optB88-vdW//rev-vdW-DF2 gives the reaction H2O2* → OOH* + H* on Rh(111) precovered with 3.0 PF3 per nm² (1.01 nm² cell) (remark: the same calculation in rev-vdW-DF2 missed its lab check on clean surfaces' barriers; only an estimate, as no saddle converged; further bonds break past the saddle) a barrier height from the adsorbed reactant to the transition state of 0.50 eV. RPBE//rev-vdW-DF2 predicts that the surface step Si3H8* → SiH3SiH2* + SiH3* on Si-terminated C54-TiSi2(111) with a preadsorbed CH3 coverage of 10.3 nm⁻² (in-plane cell area 1.36 nm²) (remark: the surface itself rearranges; it may split as it lands; the layer has a lower arrangement that the search missed; may include a further rebuilding of the surface; only an estimate, as no saddle converged; the reactant is unbound in this method, so this means little) has a barrier height from the adsorbed reactant to the transition state of 3.35 eV.